PBE0-D3(BJ) on r2SCAN+rVV10 geometries gives the reaction Si-H + HBr → Si-Br + H2 of one molecule with one Si-H bond in amorphous hydrogenated silicon carbonitride (a-SiCN:H) containing 39 at.% hydrogen (Si36N22C28H54 model) (for a single site chosen for its low-energy transition state, bond length 1.5 Å, the Si under attack bound to 1 H, 1 N and 2 C and the departing H to 1 Si) (remark: the glass is a bond-switching model) a calculated Γ-point band gap of the cell before the molecule is introduced of 5.46 eV, a calculated supercell band gap at Γ with the unreacted molecule nearby of 5.51 eV and a calculated HOMO–LUMO gap of the product cell at Γ of 5.45 eV.